First-principles data

formula & space group & case & theory & result \\
\hline
ordered In0.5Ga0.5Te & R3m & - & SevenNet-l3i5+D3(BJ) (machine-learned potential) & volume per atom 31.8 Å^3/atom \\
L12 trinickel silicide & - & - & DFT (PBEsol) & K0 239 GPa \\
GaAl2P3 & Cc & +2.4% biaxial strain in the (010) plane & GFN1-xTB (tight binding) & volume per atom 22.5 Å^3/atom \\
WGeSi & I4mm & +3% biaxial strain in the (001) plane & PET-MAD-S 1.6 (machine-learned potential) & volume per atom 14.9 Å^3/atom \\